First-principles data

4H-SiC (P63mc), P on C's site next to P on Si's site, 4H polytype, charge +1, spin 1/2, on the hexagonal site of C and the quasi-cubic site of Si, about Cs symmetry, nucleus: Si with 4 C at 1.88 to 1.89 Å, 2.77 Å from the atom with the most spin, mean of 2 alike; HSE06 (remark: this charge is never the stable one; the isotropic part lacks core polarization); ²⁹Si Fermi contact term: -15.7 MHz; silicon-29 dipolar hyperfine coupling constant (A∥ − A_iso)/2: -1.14 MHz